Relaxed structures from a DFT study of the aqueous cleavage of the Si-N bond of Si(NH2)F2-NHSiH3 (a cluster model of silicon nitride) by HF2⁻ with NH4⁺; 3 further explicit waters, its parts already together

They can include metastable forms and fragments. Learned potentials proposed many of the starting structures.

The reactants' complex (4 F, 17 H, 3 N, 3 O and 2 Si atoms, singlet), relaxed in B3LYP-D4 in a continuum of water:
29
pbc="F F F"
N -2.419 -0.264 0.658
Si -1.658 -1.763 0.451
F -2.366 -2.856 1.409
F -1.988 -2.389 -1
N 0.015 -1.699 0.607
Si 1.249 -2.606 -0.221
F -0.626 1.847 1.783
F 0.958 0.349 2.465
N -0.19 2.371 -0.912
O 2.227 1.063 -1.571
O -2.492 1.007 -1.929
O 3.155 0.516 0.939
H -1.868 0.5 1.068
H -3.371 -0.248 1.027
H 0.368 -1.022 1.299
H 0.7 -3.932 -0.595
H 1.714 -1.933 -1.46
H 2.406 -2.769 0.689
H 0.164 1.121 2.139
H -0.125 3.365 -1.152
H -0.318 2.265 0.115
H 0.69 1.882 -1.202
H -1.013 1.947 -1.391
H 2.59 0.81 -0.684
H 2.069 0.22 -2.024
H -2.597 0.541 -1.064
H -3.281 1.562 -2.015
H 3.635 -0.321 1.037
H 2.372 0.434 1.534

The products' complex (4 F, 17 H, 3 N, 3 O and 2 Si atoms, singlet), relaxed in B3LYP-D4 in a continuum of water:
29
pbc="F F F"
N 0.71 2.656 -1.421
Si -0.91 1.713 -0.851
F -1.73 3.201 -0.889
F -1.239 1.478 -2.508
N 1.438 -0.135 1.783
Si 2.529 -0.689 0.545
F -2.352 0.865 -0.457
F -0.002 0.251 -0.865
N -2.099 -1.847 0.146
O -0.37 -2.094 -2.174
O -0.449 1.917 0.804
O -0.408 -2.122 2.37
H 0.644 2.994 -2.385
H 0.903 3.467 -0.827
H 1.894 0.178 2.641
H 3.731 -1.221 1.238
H 2.967 0.375 -0.399
H 1.923 -1.788 -0.243
H 1.536 2.052 -1.372
H 0.765 0.588 1.486
H -1.565 -2.181 -0.679
H -1.513 -1.962 1.009
H -2.304 -0.841 -0.003
H 0.414 -2.641 -2.013
H -0.123 -1.207 -1.836
H -0.876 2.674 1.225
H -2.972 -2.376 0.239
H 0.283 -1.411 2.219
H -0.825 -1.895 3.215

An intermediate (4 F, 17 H, 3 N, 3 O and 2 Si atoms, singlet), relaxed in B3LYP-D4 in a continuum of water:
29
pbc="F F F"
N 2.507 0.694 0.561
Si 1.588 -0.982 0.385
F 0.82 -2.488 0.119
F 2.986 -1.746 0.754
N 0.433 -0.552 1.566
Si -0.876 -1.503 2.199
F 1.462 -0.656 -1.219
F 0.796 2.702 -0.011
N -1.813 0.484 -1.548
O -1.603 2.135 0.751
O 0.522 1.863 -2.446
O -1.29 -2.332 -1.694
H 3.298 0.762 -0.087
H 1.874 1.512 0.361
H 0.505 0.377 1.979
H -0.412 -2.781 2.794
H -1.509 -0.686 3.266
H -1.908 -1.82 1.182
H 2.895 0.831 1.5
H 0.652 2.239 -1.527
H -2.681 0.685 -2.054
H -1.867 0.892 -0.59
H -1.01 0.952 -2.026
H -0.656 2.369 0.522
H -1.587 1.87 1.681
H 1.112 1.094 -2.466
H -1.657 -0.546 -1.524
H -0.557 -2.5 -1.07
H -2.025 -2.869 -1.36

An intermediate (4 F, 17 H, 3 N, 3 O and 2 Si atoms, singlet), relaxed in B3LYP-D4 in a continuum of water:
29
pbc="F F F"
N 0.329 -1.95 2.507
Si -0.259 -1.303 0.759
F -1.626 -0.657 1.549
F -1.082 -2.766 0.532
N 1.195 -1.891 -0.074
Si 2.733 -1.153 -0.185
F 0.556 0.193 1.093
F -2.477 1.411 -0.762
N -1.2 2.346 1.337
O -1.087 2.487 -2.697
O -0.993 -0.605 -0.792
O 0.478 0.256 -2.822
H 1.122 -1.41 2.867
H 0.639 -2.925 2.454
H 1.122 -2.822 -0.479
H 2.749 0.119 -0.967
H 3.342 -0.821 1.134
H 3.655 -2.096 -0.877
H -0.44 1.647 1.419
H -1.792 2.064 0.503
H -0.805 3.282 1.202
H -1.765 2.34 2.192
H -0.407 -1.905 3.217
H -1.685 2.124 -1.988
H -1.658 2.633 -3.467
H -0.354 -0.383 -1.531
H -1.644 0.18 -0.733
H -0.015 1.115 -2.872
H 1.369 0.49 -2.518

An intermediate (4 F, 17 H, 3 N, 3 O and 2 Si atoms, singlet), relaxed in B3LYP-D4 in a continuum of water:
29
pbc="F F F"
N 2.263 -2.093 0.012
Si 0.893 -0.917 -0.703
F 0.882 -1.841 -2.127
F 0.941 -0.019 0.723
N -0.332 0.336 -1.51
Si -2.067 -0.112 -1.642
F 2.181 0.031 -1.333
F -0.475 2.704 -0.189
N -0.867 1.712 2.186
O 2.123 2.799 -0.675
O -0.392 -1.864 -0.017
O -1.713 -1.027 2.169
H 2.885 -1.601 0.66
H 1.862 -2.881 0.529
H 0.033 0.558 -2.443
H -2.68 -0.025 -0.306
H -2.688 0.892 -2.54
H -2.2 -1.452 -2.243
H 2.855 -2.488 -0.724
H -0.305 1.252 -0.991
H 0.02 1.749 2.698
H -0.718 2.11 1.203
H -1.186 0.718 2.149
H 1.154 2.832 -0.468
H 2.268 1.863 -0.908
H -0.636 -2.654 -0.516
H -1.559 2.274 2.692
H -1.228 -1.392 1.382
H -1.314 -1.465 2.935

An intermediate (4 F, 17 H, 3 N, 3 O and 2 Si atoms, singlet), relaxed in B3LYP-D4 in a continuum of water:
29
pbc="F F F"
N -2.182 0.155 -2.227
Si -0.932 -0.586 -0.892
F 0.248 -1.307 0.084
F 0.063 0.814 -1.138
N -1.764 0.274 0.468
Si -1.637 1.967 0.776
F -1.965 -1.926 -0.78
F -0.147 -1.301 -2.27
N 2.573 0.396 -0.003
O 2.538 -1.761 -1.908
O -0.574 -0.738 2.849
O 2.123 -0.311 2.703
H -3.135 0.226 -1.862
H -1.909 1.095 -2.528
H 2.535 -1.152 2.952
H -2.619 2.319 1.839
H -1.933 2.845 -0.392
H -0.286 2.337 1.271
H -0.972 -0.415 1.992
H -2.687 -0.107 0.681
H 1.681 0.8 -0.336
H 2.457 0.097 0.993
H 3.329 1.082 -0.083
H 2.973 -1.598 -2.758
H 1.58 -1.632 -2.083
H -1.043 -0.255 3.545
H -2.225 -0.424 -3.07
H 1.148 -0.47 2.79
H 2.764 -0.424 -0.614

An intermediate (4 F, 17 H, 3 N, 3 O and 2 Si atoms, singlet), relaxed in B3LYP-D4 in a continuum of water:
29
pbc="F F F"
N 0.369 0.219 -2.056
Si -1.133 1.172 -1.299
F -2.139 -0.14 -1.712
F -2.423 1.983 -0.579
N -0.805 0.268 0.405
Si -2.131 0.286 1.63
F -0.041 2.368 -0.822
F -1.398 1.898 -2.789
N 2.158 1.349 2.033
O 0.632 -2.406 0.264
O 2.418 -0.394 -0.054
O -1.416 -2.846 -1.581
H 0.103 -0.691 -2.444
H 0.763 0.761 -2.83
H -1.778 -1.946 -1.668
H -1.713 -0.656 2.694
H -3.376 -0.187 1
H -2.239 1.648 2.182
H 0.025 0.707 0.823
H -0.512 -0.714 0.259
H 2.352 0.252 0.721
H 1.804 2.269 1.756
H 3.076 1.508 2.455
H 1.38 -1.76 0.195
H 0.647 -2.736 1.175
H 3.363 -0.535 -0.213
H 1.147 0.045 -1.394
H -0.685 -2.738 -0.936
H 1.55 1.016 2.785

An intermediate (4 F, 17 H, 3 N, 3 O and 2 Si atoms, singlet), relaxed in B3LYP-D4 in a continuum of water:
29
pbc="F F F"
N 0.097 1.792 -0.064
Si -0.789 0.453 -0.765
F -1.711 0.292 0.709
F -0.103 -1.016 -0.452
N -2.254 0.512 -1.667
Si -3.874 0.464 -1.069
F 0.172 0.555 -2.207
F 3.635 -0.36 -0.161
N 2.323 -1.217 -2.282
O -1.051 -1.404 2.711
O 2.251 0.935 1.263
O 1.457 -0.538 3.287
H 0.505 2.447 -0.732
H -0.399 2.319 0.655
H -2.154 0.607 -2.676
H -4.192 1.584 -0.144
H -4.774 0.578 -2.247
H -4.206 -0.802 -0.365
H 2.891 0.325 0.596
H 2.885 -0.908 -1.436
H 1.993 -2.179 -2.151
H 2.904 -1.177 -3.126
H 1.505 -0.588 -2.384
H 0.545 -0.888 3.111
H -1.68 -1.259 3.434
H -1.345 -0.805 1.99
H 1.41 1.244 0.745
H 1.942 0.356 2.031
H 2.016 -1.323 3.397

An intermediate (4 F, 17 H, 3 N, 3 O and 2 Si atoms, singlet), relaxed in B3LYP-D4 in a continuum of water:
29
pbc="F F F"
N 0.454 0.335 -1.856
Si -0.844 -0.374 -0.931
F -0.535 -0.558 0.681
F -0.177 -1.96 -1.194
N -2.394 -0.854 -1.511
Si -3.826 0.103 -1.627
F 1.625 -2.184 2.6
F -1.467 1.221 -0.567
N 1.608 0.723 2.323
O 2.698 0.307 -0.25
O -0.79 2.194 1.901
O 2.135 -2.312 0.242
H 0.838 -0.243 -2.602
H 0.295 1.279 -2.206
H -2.471 -1.814 -1.844
H -4.88 -0.761 -2.223
H -3.668 1.295 -2.502
H -4.324 0.584 -0.312
H 1.827 -2.266 1.598
H 2.206 1.186 3.014
H 2.095 0.685 1.401
H 0.714 1.256 2.217
H 1.424 -0.246 2.623
H 3.465 0.697 -0.695
H 1.914 0.411 -0.874
H -0.659 3.15 1.812
H -1.07 1.89 1.011
H 1.294 -2.327 -0.267
H 2.513 -1.418 0.038
